Computed values

When the (110) surface of cubic KIn$_3$ (No. 225) (5.4 Å thick film) is calculated with MACE-MPA-0 (machine-learned potential), the γ$_{surf}$ is 0.12 J/m^2.
As measured, SiO2 (quartz, P3121) has a mean surface energy of 0.78 J/m² (powder). When the (0001) surface of alpha-quartz silica (12.7 Å thick film) is calculated with rigid-ion Morse (force field), the γ$_{surf}$ is 2.59 J/m^2.
We ran DFT-PBE on the (11$\bar{2}$0) surface of trigonal GaAl$_2$Sb$_3$ (No. 156) (8.8 Å thick film) and found that its γ$_{surf}$ is 0.49 J/m^2.
We ran DFT (r2SCAN) on the (100) surface of tetragonal LiFeP (No. 129) (3.7 Å thick film) (remark: doubtful: it includes the strain energy of another functional's geometry) and found that its γ$_{surf}$ is 1.73 J/m^2.
We ran vdW-DF-C09 on the (001) surface of orthorhombic-I HfO2 (Pbca) (10.1 Å film) (remark: doubtful: it includes the strain energy of another functional's geometry) and found that its γ$_{surf}$ is 2.10 J/m^2.
We ran DFT (LDA) on the (10$\bar{1}$0) surface of trigonal cesium hexafluorozirconate (Cs$_2$ZrF$_6$) (No. 164) (21.4 Å thick film) and found that its γ$_{surf}$ is 0.24 J/m^2.
When the (010) surface of MnP-type platinum silicide (3.6 Å thick film) is calculated with DFT (LDA), the γ$_{surf}$ is 1.46 J/m^2.
We ran PBE+D4 on the (11$\bar{2}$0) surface of rhombohedral Ga$_2$Al$_3$As$_4$Sb (No. 160) (4.1 Å thick film) (remark: doubtful: it includes the strain energy of another functional's geometry) and found that its γ$_{surf}$ is 0.71 J/m^2.
We ran PET-OMat-S (machine-learned potential) on the (10-10) surface of Ta2TiC3 (P-3m1) (8.1 Å film) and found that its γ$_{surf}$ is 3.44 J/m^2.
When the (110) surface of tetragonal TiNbC$_2$ (No. 123) (8.8 Å thick film) is calculated with DFT (r2SCAN), the γ$_{surf}$ is 1.55 J/m^2.
We ran DFT-PBEsol on the (010) surface of monoclinic Ga$_5$As$_4$Sb (No. 8) (4.1 Å thick film) and found that its γ$_{surf}$ is 0.52 J/m^2.
When the (11$\bar{2}$0) surface of rhombohedral SnSi$_3$C$_4$ (No. 160) (8.1 Å thick film) is calculated with DFT (r2SCAN) (remark: doubtful: it includes the strain energy of another functional's geometry), the γ$_{surf}$ is 2.32 J/m^2.
When the (101) surface of tetragonal Cu$_2$Al$_3$ (No. 139) (5.4 Å thick film) is calculated with EAM (force field), the γ$_{surf}$ is 1.37 J/m^2.
We ran DFT (LDA) on the (010) surface of orthorhombic bismuth selenide (Bi$_2$Se$_3$) (No. 62) (6.2 Å thick film) (remark: doubtful: it includes the strain energy of another functional's geometry) and found that its γ$_{surf}$ is 0.64 J/m^2.
When the (110) surface of cubic indium nitride (InN) (No. 216) (7.1 Å thick film) is calculated with revPBE+D3(BJ) (remark: doubtful: it includes the strain energy of another functional's geometry), the γ$_{surf}$ is 1.77 J/m^2.
When the (10$\bar{1}$1) surface of rhombohedral W$_6$Cr$_7$ (No. 166) (4.1 Å thick film) is calculated with DFT (r2SCAN) (remark: doubtful: it includes the strain energy of another functional's geometry), the γ$_{surf}$ is 3.68 J/m^2.
When the (010) surface of AuCuSb (Pmm2) (6.3 Å film) is calculated with DFT (r2SCAN) (remark: doubtful: it includes the strain energy of another functional's geometry), the γ$_{surf}$ is 0.66 J/m^2.
When the (11$\bar{2}$0) surface of rhombohedral ScInN$_2$ (No. 166) (6.5 Å thick film) is calculated with PET-OMat-S (machine-learned potential), the γ$_{surf}$ is 1.81 J/m^2.
When the (110) surface of tetragonal Hf$_4$TiN$_5$ (No. 139) (8.9 Å thick film) is calculated with PET-MAD-S 1.6 (machine-learned potential), the γ$_{surf}$ is 1.39 J/m^2.
When the (100) surface of orthorhombic ZrTiSi$_2$ (No. 31) (3.7 Å thick film) is calculated with DFT-PBE, the γ$_{surf}$ is 1.88 J/m^2.
When the (110) surface of ThSiO4 (I41/amd) (7.6 Å film) is calculated with DFT (r2SCAN), the γ$_{surf}$ is 1.26 J/m^2.
When the (10$\bar{1}$0) surface of trigonal NiAl$_2$ (No. 164) (12.0 Å thick film) is calculated with EAM (force field), the γ$_{surf}$ is 1.30 J/m^2.
When the (100) surface of orthorhombic Cu$_3$Sn (No. 59) (6.5 Å thick film) is calculated with DFT (LDA) (remark: doubtful: it includes the strain energy of another functional's geometry), the γ$_{surf}$ is 1.56 J/m^2.
When the (010) surface of orthorhombic cobalt monoboride (CoB) (No. 63) (7.1 Å thick film) is calculated with DFT-PBEsol, the γ$_{surf}$ is 2.90 J/m^2.
When the (11-20) surface of Ga2PSb (R3m) (6.2 Å film) is calculated with SevenNet-0 (machine-learned potential), the γ$_{surf}$ is 0.42 J/m^2.
When the (0001) surface of hexagonal close-packed lutetium (8.2 Å thick film) is calculated with PET-OMat-S (machine-learned potential), the γ$_{surf}$ is 0.87 J/m^2.
We ran vdW-DF-C09 on the (100) surface of YNbO4 (P21) (10.2 Å film) (remark: doubtful: it includes the strain energy of another functional's geometry) and found that its γ$_{surf}$ is 1.37 J/m^2.
When the (110) surface of γ-CuBr (F-43m) (11.9 Å film) is calculated with PET-OMAD-S (machine-learned potential), the γ$_{surf}$ is -0.04 J/m^2.
When the (100) surface of monoclinic Y$_2$Sc$_2$InN$_5$ (No. 12) (14.3 Å thick film) is calculated with DFT-PBEsol, the γ$_{surf}$ is 3.06 J/m^2.
In experiments on Al (Fm-3m), the mean surface energy is 0.98 J/m². When the (10-10) surface of hcp Al (P63/mmc) (12.3 Å film) is calculated with SevenNet-l3i5 (machine-learned potential), the γ$_{surf}$ is 0.67 J/m^2.
When the (100) surface of orthorhombic WMoN$_2$ (No. 44) (5.7 Å thick film) is calculated with MACE-MPA-0 (machine-learned potential), the γ$_{surf}$ is 2.04 J/m^2.
When the (11$\bar{2}$0) surface of trigonal Ga$_3$AlN$_4$ (No. 156) (7.9 Å thick film) is calculated with MACE-MPA-0 (machine-learned potential), the γ$_{surf}$ is 1.69 J/m^2.